DFT results

Task: estimate the r2SCAN+SOC result for rhombohedral Ta2Nb3Ti2 (#166).
Answer: DOS within ~0.2 eV of E_F 1.622 states/eV per atom

Task: estimate the MACE-MPA-0 (machine-learned potential) result for rhombohedral YScIn2N4 (#160) ((0001) in-plane biaxial strain of +3%).
Answer: E_strain 24.47 meV atom⁻¹ and average in-plane normal stress (+ tensile, − compressive) 9.487 GPa